Crystal & Space group & System & Functional & Remark & Result \\
\hline
the aqueous cleavage of the Si-O bond of Si(OH)2F-OSiH3 (a cluster model of SiO2) by acid hydrolysis with H3O⁺ & - & no further explicit waters, etchant at 1 mol/L, associative path & ωB97M-V/SMD//B3LYP-D4 & this method missed its lab check; with so few waters the separated reactants lie too high, so the etchant seems too reactive & ΔG_RC relative to isolated reactants (T = 25 °C) 7.5 kJ/mol; activation free energy ΔG‡ from the isolated reactants to TS1 at 25 °C (H transfer with formation of the Si-O bond) 82.3 kJ/mol; free energy of the adduct intermediate relative to the isolated reactants at 25 °C 53.6 kJ/mol; ΔG of TS2 vs. separated reactants (Si–O cleavage, 25 °C) 82.8 kJ/mol; Gibbs energy ΔG of the post-reactive complex relative to the reactants at infinite separation (25 °C) 42.5 kJ/mol \\
bare (0001)-oriented ruthenium surface & - & adsorbed product of the step Ti(NMe2)4 → Ti(NMe2)3* + NMe2*, adsorbate coverage of 0.99 per nm² & r2SCAN on r2SCAN+rVV10 geometries & the product may have lower forms & electron work function (EWF) with adsorbate 3.17 eV \\
clean NiSi(010) surface (indexed in Pnma with b as the shortest axis) & - & Si atom (in ClSi; bonded to Cl, and to Ni and 2 Si of the surface) of reacted SiCl2 (split into ClSi (on Ni and Si) and Cl (on Si)), adsorbate coverage of 0.89 per nm² & r2SCAN on r2SCAN+rVV10 geometries & the thin slab distorts; the surface is metastable, as it has a lower form; other products may be lower & Q_Bader of Si (ground state) 0.88 e; Bader charge of Si with the core hole (hole charge included) -0.11 e; Bader electrons gained by the adsorbate upon core-hole creation (overestimates the charge transfer) 1.77 \\
H interstitial in amorphous In-Ga-Zn-O (In:Ga:Zn = 10:1:1) & - & charge state q = +1, hydroxyl with r(O–In) = 2.16, 2.16 Å, r(O–Zn) = 2.39 Å and r(H···O) = 1.75 Å to the next O & r²SCAN & a learned potential made the glass; this method's wavenumbers just missed their lab check & O-H stretching frequency in the harmonic approximation 3307 cm^-1; O–H bond distance 0.985 angstrom; net Bader charge of H 0.60 e \\
reaction Hacac* → acac* + H* on Al/Rh-terminated RhAl(110) & - & Hacac: acetylacetone (enol), acac: acetylacetonate & harmonic transition-state theory on optB88-vdW//rev-vdW-DF2 & the same calculation in rev-vdW-DF2 missed its lab check on barriers & log10 of the forward rate coefficient in s⁻¹ at 200 °C 10.1; log10 of the forward rate coefficient in s⁻¹ at 300 °C 10.7; log10 of the forward rate coefficient in s⁻¹ at 400 °C 11.2; log10 of the reverse rate coefficient in s⁻¹ per surface site at 300 °C, for unit coverages of the reacting species 3.7; common logarithm of the reaction probability per molecule striking the surface from the gas at 300 °C 0.0 \\
hydroxylated m-HfO2(-111) with 2.3 terminal and 2.3 bridging OH groups per nm² & - & band of the skeletal bend at CH bonded to two C (mixed with the skeletal bend at C bonded to two C and N; the 2nd highest in wavenumber of 3 such; 2 modes per cell) at the reacting site after the step OH* + aniline → NHPh* + H2O, lateral cell size 1.3 nm² & rev-vdW-DF2 & such values missed their lab check in r2SCAN+rVV10; the product may have lower forms & intensity-weighted average harmonic wavenumber 592 cm^-1 \\
non-crystalline SiO2 with 4.1 surface OH groups per square nanometer & - & H2 adsorbed on a full inhibitor layer of 1,2,4-triazole (bound by triazole + OH* → C2H2N3* + H2O; 3.4 per nm²), lateral cell area: 1.45 nm² & rev-vdW-DF2//r2SCAN+rVV10 & r2SCAN+rVV10 missed its lab check on layers' densities and losses; one patch of a glass that a learned potential made; the slab has a lower form & E_ads of the molecule (negative = bound) -0.12 eV \\
C & Fd-3m & Ge on C's site next to O on C's site, charge -2, atom: O with 1 C at 1.26 Å and 1 Ge at 1.70 Å, part of the defect & HSE06 ΔSCF on r2SCAN geometries & such values missed their lab check & O 1s XPS chemical shift vs. interstitial O (q = 0) -4.21 eV \\
gas-phase dissociative ionization e⁻ + Hacac → CH3C(O)CHC(CH2)OH⁺ (rearranged) + H + 2 e⁻ & - & parent molecule: acetylacetone (enol) & r2SCAN-D4//ωB97X-D3(BJ) & - & thermochemical threshold at 0 K 12.23 eV \\
Si-I & - & aluminum interstitial (Al_i), charge +2, spin 1/2, about Td symmetry, nucleus: Si with 4 Si at 2.36 to 2.43 Å and 1 Al at 2.48 Å, 2.48 Å from the atom with the most spin, mean of 4 alike & HSE06 & - & net unpaired spin inside the atomic Voronoi polyhedron 0.025 electrons; local s-channel spin population (PAW-sphere projection) 0.006 electrons; spin-up minus spin-down p occupation in the atom's PAW sphere -0.003 electrons; d-orbital spin population in the atom's PAW sphere 0.008 electrons \\
Ti-doped wurtzite Al0.67Sc0.33N with Ti on 18.8% of cation sites and charge-compensating vacancies on 6.25% of cation sites & - & fully relaxed, single Al20Sc16Ti9N48 SQS & r2SCAN+rVV10 & not checked against measurements & cell length a 3.431 angstrom; c-axis length 4.464 angstrom \\
reaction Ti(N(CH3)2)2(Cp)* → Ti(N(CH3)2)(Cp)* + N(CH3)2* on Al-terminated Al3Ti(110) & - & - & rev-vdW-DF2 & - & Ti–N distance in the transition state, breaking bond 3.85 angstrom; imaginary frequency of the transition state (magnitude, rigid slab) 85 cm^-1; q_Bader(ads) at the TS -0.93 e; ZPE(TS) − ZPE(reactant state) -0.06 eV \\